DFT results

Ba4Pt in P2/m, No. 10, (001)-oriented surface, outermost layer Ba, subsurface Ba and Pt; r2SCAN+rVV10; direction-averaged surface stress (tensile positive): -0.2 N/m
Sc4P3S in Cmmm, No. 65, (110)-oriented surface, outermost layer a half-occupied layer of PS, subsurface 2 Sc; r2SCAN meta-GGA; direction-averaged surface stress (tensile positive): -0.6 N/m
Ba2WO5 in Pnma, No. 62, (001)-oriented surface, outermost layer Ba, subsurface O; r2SCAN meta-GGA; direction-averaged surface stress (tensile positive): 0.5 N/m
Fe3GaGe2 in P6/mmm, No. 191, (0001)-oriented surface, outermost layer a half-occupied layer of Ge, subsurface Fe3Ga; r2SCAN meta-GGA; direction-averaged surface stress (tensile positive): 1.1 N/m
V2Ru3Zn in P4/mmm, No. 123, (101)-oriented surface, outermost layer VRu, subsurface RuZn; r2SCAN meta-GGA; direction-averaged surface stress (tensile positive): 2.0 N/m
SnGeO3 in P21/c, No. 14, (110)-oriented surface, outermost layer Sn, subsurface 2 O; r2SCAN+rVV10; direction-averaged surface stress (tensile positive): 0.3 N/m
rock-salt ZrC in Fm-3m, (110) surface, ending in half a plane of ZrC over ZrC; r2SCAN meta-GGA; direction-averaged surface stress (tensile positive): 0.8 N/m
PuTcB4 in Pbam, No. 55, (010)-oriented surface, outermost layer 2 B, subsurface Pu; r2SCAN meta-GGA; direction-averaged surface stress (tensile positive): 0.6 N/m
Ag2Sn3Se4 in C2/m, No. 12, (110)-oriented surface, outermost layer a half-occupied layer of Sn, subsurface Se; r2SCAN+rVV10; direction-averaged surface stress (tensile positive): 0.0 N/m
In2Se5 in C2/m, No. 12, (40-1)-oriented surface, outermost layer Se, subsurface Se and In; r2SCAN+rVV10; direction-averaged surface stress (tensile positive): 0.1 N/m
K2NiF4-type Ca2SiO4, (001)-oriented surface, outermost layer O, subsurface Ca; r2SCAN meta-GGA; direction-averaged surface stress (tensile positive): 1.8 N/m
Mg8Ir2Au in C2/m, No. 12, (112)-oriented surface, outermost layer Mg, subsurface Mg6Ir2Au; r2SCAN meta-GGA; direction-averaged surface stress (tensile positive): 0.7 N/m
NdOs2Si2 in I4/mmm, No. 139, (103)-oriented surface, outermost layer Os, subsurface Si; r2SCAN meta-GGA; direction-averaged surface stress (tensile positive): 0.7 N/m
rock salt TiC, (100)-oriented surface, outermost layer TiC, subsurface TiC; r2SCAN meta-GGA; direction-averaged surface stress (tensile positive): 3.8 N/m
Cu3PO4 in I-42m, (110) surface, ending in half a plane of Cu over O; r2SCAN meta-GGA; direction-averaged surface stress (tensile positive): -0.6 N/m
CoNi8 in I4/mmm, No. 139, (100)-oriented surface, outermost layer 3 Ni, subsurface CoNi2; r2SCAN meta-GGA; direction-averaged surface stress (tensile positive): 2.1 N/m